First-principles data

Crystal	System	Theory	Remark	Work function Φ of the uncoated substrate [eV]
bare (111)-oriented copper surface	ordered monolayer of the alkyne C8H6 (R-C≡CH → RCC* + ½ H2, R = phenyl), 3.64 molecules per square nanometre, with 1 in the computational cell	optB88-vdW on rev-vdW-DF2 geometries	not checked against measurements; noisy by about 0.05 eV	5.08